Simulation summary

## cubic BaSnO3 (Pm-3m)
PBE0 results
calculated band gap: 2.9 eV
observed: band gap = 2.99 eV (cubic perovskite, single crystal, 298 K, indirect, melt-grown, undoped, optical absorption)